DFT results

At the r2SCAN level, FeCuBr2I2 (No. 1) (+2% biaxial strain in the (001) plane) (remark: doubtful) shows a hole mass (harmonic mean over directions) of 2.537 m_e. According to r2SCAN, PbSrH2O2ClBr (No. 156) (+1.6% uniaxial strain along [11-20], other dimensions held) has a hole mass (harmonic mean over directions) of 1.844 m_e, an energy relative to the unstrained cell of 0.736 meV/atom and a uniaxial stress, positive in tension of 0.996 GPa. At the r2SCAN+rVV10 level, ordered Cd0.125Mg0.375Zn0.5Se (No. 156) shows a hole mass (harmonic mean over directions) of 0.500 m_e. According to mBEEF, Sc2Se3 (Pnma) has a hole mass (harmonic mean over directions) of 0.550 m_e and a median energy of the optical transitions of 3.957 eV. According to r2SCAN, Ga2STe2 (No. 44) (+0.75% biaxial strain in the (100) plane) has a hole mass (harmonic mean over directions) of 0.444 m_e, an energy relative to the unstrained cell of 0.573 meV/atom and a mean in-plane stress, positive in tension of 0.525 GPa. According to vdW-DF-cx, BiScNa2Se2S2 (No. 10) (+1.5% biaxial strain in the (001) plane) has a hole mass (harmonic mean over directions) of 0.414 m_e, an energy relative to the unstrained cell of 3.092 meV/atom and a mean in-plane stress, positive in tension of 1.489 GPa. At the rev-vdW-DF2 level, W4SeTe7 (Pm) (+2.4% uniaxial strain along [100]) shows a hole mass (harmonic mean over directions) of 1.293 m_e, an energy relative to the unstrained cell of 5.543 meV/atom and a uniaxial stress, positive in tension of 2.953 GPa. According to PBEsol, AlInS3 (No. 194) has a hole mass (harmonic mean over directions) of 0.778 m_e, a shear modulus (Hill average) of 32.57 GPa, a Young's modulus (Hill average) of 86.67 GPa, an elastic constant C11 of 121.8 GPa and an elastic constant C12 of 84.30 GPa. At the r2SCAN level, MgZnC (P-43m) shows a hole mass (harmonic mean over directions) of 0.508 m_e, a median energy of the optical transitions of 4.855 eV and an energy relative to the F-43m order of 70.95 meV/atom. According to AM05, Li4OBr2 (No. 139) has a hole mass (harmonic mean over directions) of 1.721 m_e. At the r2SCAN level, titanite-type CaGe2O5 (No. 15) (at 8 GPa) shows a hole mass (harmonic mean over directions) of 2.617 m_e and a median energy of the optical transitions of 11.09 eV. At the PBEsol level, Pb3BaS4 (No. 123) shows a hole mass (harmonic mean over directions) of 0.147 m_e. At the GLLB-SC level, Ca2Sr2Sb2Se (No. 139) shows a hole mass (harmonic mean over directions) of 0.405 m_e. According to r2SCAN+D3(BJ), β-HgI2 (remark: doubtful) has a hole mass (harmonic mean over directions) of 0.900 m_e. When HgI2 (phase not stated) is measured, the hole mass is 1.025 m_e (in the basal plane, polaron mass, at 5 K or lower, cyclotron resonance). According to rVV10, ordered Sn1.5Ge1.5Cl8 (No. 1) (+4.5% uniaxial strain along [100]) has a hole mass (harmonic mean over directions) of 1.424 m_e, an energy relative to the unstrained cell of 4.310 meV/atom and a uniaxial stress, positive in tension of 1.119 GPa. At the r2SCAN level, Ga4In3P6As (No. 8) (-1.5% biaxial strain in the (100) plane) shows a hole mass (harmonic mean over directions) of 0.205 m_e, an energy relative to the unstrained cell of 5.250 meV/atom and a mean in-plane stress, positive in tension of -2.420 GPa. At the TM level, PbZrSr2O6 (No. 87) (remark: doubtful) shows a hole mass (harmonic mean over directions) of 1.490 m_e. According to HSE06+D3, AsCl5 (No. 12) (at 1.5 GPa) (remark: doubtful) has a hole mass (harmonic mean over directions) of 1.461 m_e. According to r2SCAN, 2H-YCuO2 (P63/mmc) (+1.2% biaxial strain in the (10-10) plane) (remark: doubtful) has a hole mass (harmonic mean over directions) of 4.232 m_e. According to r2SCAN, Ti4Sn3SrO12 (No. 38) (-1% uniaxial strain along [010]) (remark: doubtful) has a hole mass (harmonic mean over directions) of 0.887 m_e. At the PBEsol level, Sr4TiGeO8 (Cmmm) (remark: doubtful) shows a hole mass (harmonic mean over directions) of 1.385 m_e. According to r2SCAN, Mo2MgCaN6 (No. 1) (-1% biaxial strain in the (010) plane) has a hole mass (harmonic mean over directions) of 1.219 m_e, an energy relative to the unstrained cell of 1.599 meV/atom and a mean in-plane stress, positive in tension of -1.639 GPa. According to PBEsol, ordered Mg0.4Hg0.6Te (No. 119) (+0.8% biaxial strain in the (001) plane) (remark: doubtful: the gap is so narrow that the bands may be inverted) has a hole mass (harmonic mean over directions) of 0.092 m_e. According to GLLB-SC, ordered In0.5Ga0.5P (No. 156) (+3% biaxial strain in the (0001) plane, other dimensions held) has a hole mass (harmonic mean over directions) of 0.228 m_e.